Calculated properties

Crystal  System  Theory  Remark  Result
polar orthorhombic (Pca21) Hf0.75Zr0.25O2 with Ga on 6.25% of the cation sites and compensating vacancies on 1.56% of the O sites  stress-free, one quasi-random Hf23Zr7Ga2O63 cell  r2SCAN+rVV10  -  effective coordination number of O 3.3; mean bond length of O 2.118 Å
tetragonal (P42/nmc) Hf0.5Zr0.5O2 with Al on 6.25% of the cation sites and compensating vacancies on 1.56% of the O sites  clamped to the polar phase's (001) plane at 0% biaxial strain, in its own lowest orientation, one quasi-random Hf15Zr15Al2O63 cell  r2SCAN+rVV10  the tetragonal cell is distorted, and is tetragonal only on average; the atoms moved further after the cell was relaxed, which leaves some stress  effective coordination number of O 3.1; mean bond length of O 2.103 Å
polar orthorhombic Hf0.5Zr0.5O2 (space group 29) with cation-site Ga at 6.25% and compensating O vacancies on 1.56% of the O sublattice  Hf15Zr15Ga2O63 SQS supercell, one configuration, matched to the polar phase's (001) plane at 0% biaxial strain, own lowest-energy orientation  r2SCAN+rVV10  -  effective coordination number of O 3.3; mean bond length of O 2.122 Å
tetragonal P42/nmc HfO2 with La and W substituting 6.25% and 3.12% of the cations, respectively  stress-free, Hf29La2WO64 SQS supercell, one configuration  r2SCAN+rVV10  the tetragonal cell is distorted, and is tetragonal only on average  effective coordination number of O 3.2; mean bond length of O 2.126 Å
P21/c monoclinic phase of Hf0.5Zr0.5O2 with Si dopants occupying 6.25% of cation sites  Hf15Zr15Si2O64 SQS supercell, one configuration, matched to the polar phase's (111) plane at -1% biaxial strain, own lowest-energy orientation  r2SCAN+rVV10  the monoclinic phase is strongly distorted  effective coordination number of O 3.0; mean bond length of O 2.073 Å
tetragonal (P42/nmc) HfO2 with Gd on 12.5% of the cation sites and Ta on 12.5% of the cation sites  stress-free, one quasi-random Hf24Gd4Ta4O64 cell  r2SCAN+rVV10  -  effective coordination number of O 3.2; mean bond length of O 2.131 Å
O-deficient, Y-doped monoclinic Hf0.25Zr0.75O2 (P21/c), 12.5% of cation sites holding Y and 3.12% of O sites empty for charge neutrality  stress-free, Zr21Hf7Y4O62 SQS supercell, one configuration  r2SCAN+rVV10  -  effective coordination number of O 3.4; mean bond length of O 2.144 Å
antipolar o-Hf0.5Zr0.5O2 (Pbca) doped with 12.5 cat.% V and with N on 6.25% of the anion sites  stress-free, Hf14Zr14V4O60N4 SQS supercell, one configuration  r2SCAN+rVV10  -  effective coordination number of O 3.4; mean bond length of O 2.125 Å; effective coordination number of N 1.0; mean bond length of N 1.632 Å
polar orthorhombic Hf0.5Zr0.5O2 (space group 29) with cation-site Gd at 6.25% and compensating O vacancies on 1.56% of the O sublattice  (001) thin film under -1% biaxial strain, one quasirandom Hf15Zr15Gd2O63 supercell  r2SCAN+rVV10  -  effective coordination number of O 3.4; mean bond length of O 2.133 Å
Ti-substituted Pca2₁ Hf0.5Zr0.5O2, 3.12% of cation sites  stress-free, Zr16Hf15TiO64 SQS supercell, one configuration  r2SCAN+rVV10  -  effective coordination number of O 3.4; mean bond length of O 2.132 Å
tetragonal (P42/nmc) Hf0.5Zr0.5O2 with Lu on 6.25% of the cation sites and compensating vacancies on 1.56% of the O sites  clamped to the polar phase's (001) plane at 0% biaxial strain, in its own lowest orientation, one quasi-random Hf15Zr15Lu2O63 cell  r2SCAN+rVV10  the tetragonal cell is distorted, and is tetragonal only on average  effective coordination number of O 3.3; mean bond length of O 2.144 Å
rock salt Zn0.67Mg0.33O with Be on 8.33% of the cation sites  stress-free, one quasi-random Zn28Mg16Be4O48 cell  r2SCAN+rVV10  -  effective coordination number of O 4.7; mean bond length of O 1.997 Å
Gd- and Nb-codoped o-HfO2 (Pca2₁), Gd at 12.5% and Nb at 12.5% of the cation sublattice  stress-free, Hf24Gd4Nb4O64 SQS supercell, one configuration  r2SCAN+rVV10  -  effective coordination number of O 3.3; mean bond length of O 2.127 Å
polar orthorhombic (Pca21) ZrO2 with La on 6.25% of the cation sites, Ce on 3.12% of the cation sites and compensating vacancies on 1.56% of the O sites  stress-free, one quasi-random Zr29La2CeO63 cell  r2SCAN+rVV10  -  effective coordination number of O 3.3; mean bond length of O 2.154 Å
monoclinic HfO2 (P21/c) alloyed with La and Nb at 6.25% and 6.25% of the metal sites, respectively  Hf28La2Nb2O64 SQS supercell, one configuration, matched to the polar phase's (001) plane at +2% biaxial strain, own lowest-energy orientation  r2SCAN+rVV10  -  effective coordination number of O 3.3; mean bond length of O 2.127 Å
Y-doped, O-deficient tetragonal Hf0.5Zr0.5O2 (P42/nmc) with Y on 6.25% of cation sites and compensating vacancies on 1.56% of O sites  Hf15Zr15Y2O63 SQS supercell, one configuration, matched to the polar phase's (001) plane at -1% biaxial strain, own lowest-energy orientation  r2SCAN+rVV10  -  effective coordination number of O 3.4; mean bond length of O 2.151 Å